Computed values

At the HSE12s level, Co3Hf4Ir4NiZr4 (P-43m) (remark: not the ground state) shows a density of states within about 0.4 eV of the Fermi energy of 0.437 states/eV per atom, a spin polarisation in the vicinity of the Fermi level of 22.61 % and a highest spin magnetic moment among all atomic sites of 1.992 μB.
At the HSE06 level, a neutral In vacancy defect in AsGaIn2P2 (P-3m1) (24-atom cell) shows a density of states within about 0.4 eV of the Fermi energy of 0.373 states/eV per atom.
According to r²SCAN+SOC, N12Nb5Ta3 (Pm) (remark: doubtful: the cells may differ in a second way, such as a distortion that only some of them made, so their differences needn't come from the stated change) has a density of states within about 0.4 eV of the Fermi energy of 0.218 states/eV per atom.
According to mBEEF, a Sn substitutional on Ge in AlFeGe (I4mm) (1 in 9) has a density of states within about 0.4 eV of the Fermi energy of 0.175 states/eV per atom, a spin polarisation in the vicinity of the Fermi level of 94.32 %, a M_tot per cell of 9 μB and a highest spin magnetic moment among all atomic sites of 1.264 μB.
At the HSE06+D3(BJ) level, S3Se2Sn4Te3 (P3m1) shows a density of states within about 0.4 eV of the Fermi energy of 0.154 states/eV per atom.
At the optPBE-vdW level, a neutral Ag vacancy defect in Ag2P4Sr3Zn2 (P-3m1) (33-atom cell) shows a density of states within about 0.4 eV of the Fermi energy of 0.099 states/eV per atom.
At the LDA level, a Ge substitutional on Al in NiAs-type AlP (P63/mmc) (1 in 36) (remark: doubtful) shows a density of states within about 0.4 eV of the Fermi energy of 0.202 states/eV per atom.
At the PBEsol level, AlPt3Sc2 (R-3m) shows a density of states within about 0.4 eV of the Fermi energy of 0.568 states/eV per atom.
According to HISS, a neutral W-on-Mo antisite in Zr2WMoC4 (P2/m) (32-atom cell) has a density of states within about 0.4 eV of the Fermi energy of 0.223 states/eV per atom.
At the PBEsol level, Ti8C4N3O (R-3m) shows a density of states within about 0.4 eV of the Fermi energy of 0.329 states/eV per atom.
According to r²SCAN+SOC, Zn substituting for Al in Al2C (P63/mmc) (1 in 36) has a density of states within about 0.4 eV of the Fermi energy of 0.078 states/eV per atom.
At the HSE06 level, a neutral Ir antisite on the La site in As3GaIr4La2 (P-4m2) (30-atom cell) shows a density of states within about 0.4 eV of the Fermi energy of 0.369 states/eV per atom.
According to r2SCAN, a W substitutional on Mo (site 2 of 2) in As3K2Mo3 (P-6m2) (1 in 12) has a density of states within about 0.4 eV of the Fermi energy of 0.501 states/eV per atom.
At the HSE06 level, MgRh5Zn4 (P4/mmm) (remark: doubtful: the average over energy may be far from the value at the Fermi level itself, and can even change the other way) shows a density of states within about 0.4 eV of the Fermi energy of 0.363 states/eV per atom.
At the OFR2 level, a neutral Zr vacancy defect (12-fold site) in In3MoZr4 (P4/mmm) (32-atom cell) shows a density of states within about 0.4 eV of the Fermi energy of 0.600 states/eV per atom.
At the HISS level, MoS3TaTe (Imm2) shows a density of states within about 0.4 eV of the Fermi energy of 0.229 states/eV per atom.